DFT results

We ran AM05 on Al₃BP₄ (P-43m, No. 215) and found that its energy of mixing from BP and AlP in the F-43m structure is 154.7 meV/atom. When AlBP₂ (P-4m2, No. 115) is calculated with r2SCAN+D3(BJ) (remark: doubtful: the cell and its end members may not have kept one structure), the energy of mixing from BP and AlP in the F-43m structure is 280.0 meV/atom.